Within SevenNet-l3i5 (machine-learned potential), Al6As8BSc [P3m1, No. 156] is found to have a formation energy of -0.39 eV atom⁻¹.